DFT results

- PaPS (I4/mmm): r²SCAN average volume per atom 19 Å^3/atom
- Mo2Ir2PtB5 (Imm2): r²SCAN average volume per atom 11 Å^3/atom
- LaRuGa (Pnma): r²SCAN average volume per atom 21 Å^3/atom
- Y₅ScAu₆ (Immm): r²SCAN average volume per atom 22 Å^3/atom
- Ti3AuAl2 (Cmmm): r²SCAN average volume per atom 16 Å^3/atom
- ScNbC (Pmmn): r²SCAN average volume per atom 16 Å^3/atom
- C₁₀H₈Cu₂N₈ (P2₁/c): r²SCAN+rVV10 average volume per atom 10 Å^3/atom
- Ni₂₁Al₂B₆ (Fm-3m): r²SCAN average volume per atom 10 Å^3/atom
- Mg4RhCu (P4/mmm): r²SCAN average volume per atom 17 Å^3/atom
- La₂PTe (R-3m): r²SCAN+rVV10 average volume per atom 30 Å^3/atom
- MgPd₄Sb (C2/m): r²SCAN average volume per atom 16 Å^3/atom
- Y₁₂Rh₆Sn (Im-3): r²SCAN average volume per atom 26 Å^3/atom
- SrEuAu₂P₂ (P-3m1): r²SCAN average volume per atom 23 Å^3/atom
- Rb₄Ce₃PuTe₈ (R-3m): r²SCAN+rVV10 average volume per atom 39 Å^3/atom
- SrMg5Sn3 (Cmcm): r²SCAN average volume per atom 27 Å^3/atom
- Y₃ScAu₄ (P4/mmm): r²SCAN average volume per atom 22 Å^3/atom